Simulation summary

[our DFT code (r2SCAN)] ZnTe, doped with 10^18.8 cm⁻³ P, grown at 1000 °C with anion share 0.5: log10 of the holes per cm³ = 18.91, log10 of the compensating charge per cm³ = 12.29, log10 of the solubility per cm³ = 20.16, supersaturation = -0.678 eV
[VASP (PBEsol with hybrid band edges)] 4H-SiC grown at T = 1700 °C with anion share 0.8 and doped with Al to 10^18.5 cm^-3: log10 of the holes per cm³ = 16.24, log10 of the compensating charge per cm³ = 14.47, log10 of the solubility per cm³ = 19.60, supersaturation = -0.771 eV